monoclinic Cu₂CdIn₂Se₅ (space group Cm, #8), -1.6% biaxial strain parallel to (001)
functional: SevenNet-l3i5 (machine-learned potential)
volume: 26.0 Å³ per atom

Ni5Ge (space group Cmme), no spin
functional: PBEsol
density of states within about 0.4 eV of the Fermi level: 1.425 states/eV per atom
energy relative to the ferromagnetic start: 0.24 meV per Ni atom

Ni5CuP (space group P4/mmm), on the lattice of Pt5CuP
functional: r2SCAN
density of states within about 0.2 eV of the Fermi level: 1.273 states/eV per atom
spin polarisation near the Fermi level: -58.56 %
largest spin moment on one atom: 0.683 μB

L12-ordered Fe₃Pt
functional: r2SCAN
remark: doubtful: it includes the strain energy of another functional's geometry
energy relative to the P2/m structure: 7.69 meV/atom

trigonal ordered Cd₀.₂₅Mg₀.₅Zn₀.₂₅S (space group P3m1, #156), P3m1-ordered, unlike-pair fraction 30%
functional: LDA
remark: doubtful: it includes the strain energy of another functional's geometry
energy relative to the P3m1 order with 20% unlike pairs: -0.076 meV/atom

tetragonal MoCo₂Al₃ (space group P4/mmm, #123)
functional: PBEsol
bulk modulus: 183 GPa

triclinic C₆H₆N₄O₂ (space group P1̄, #2), +1.5% biaxial strain parallel to (001)
functional: r2SCAN+D3(BJ)
remark: doubtful
electron effective mass: 3.03 electron masses

monoclinic ordered TiS₀.₄Se₁.₆ (space group C2/m, #12)
functional: r2SCAN+rVV10
volume: 21.6 Å³ per atom